DFT results

DFT-HSE06 run on orthorhombic Eu2 N3 Si1 [Cmce] finished: computed smallest direct band-gap energy Eg,dir = 0.18 eV
DFT-HSE06 run on C14H19NO [P21] finished: computed smallest direct band-gap energy Eg,dir = 4.98 eV, computed band gap in the presence of spin-orbit coupling = 4.92 eV
DFT-HSE06 run on trigonal Cl6 Na1 Tc1 Tl1 [P-31c] finished: computed smallest direct band-gap energy Eg,dir = 2.53 eV
DFT-HSE06 run on tetragonal Cd1 Cl2 F1 Rb1 [P4/mmm] finished: computed smallest direct band-gap energy Eg,dir = 4.81 eV, computed band gap in the presence of spin-orbit coupling = 3.93 eV
DFT-HSE06 run on Ba4AlNbO8 [Cmmm] finished: computed smallest direct band-gap energy Eg,dir = 4.16 eV, computed band gap in the presence of spin-orbit coupling = 4.13 eV
DFT-HSE06 run on SrSnIrO6 [P-31c] finished: computed smallest direct band-gap energy Eg,dir = 2.02 eV
DFT-HSE06 run on rhombohedral In3 K3 O8 Os1 [R-3m] finished: computed smallest direct band-gap energy Eg,dir = 1.80 eV
DFT-HSE06 run on KFeIrO6 [C2] finished: computed smallest direct band-gap energy Eg,dir = 1.77 eV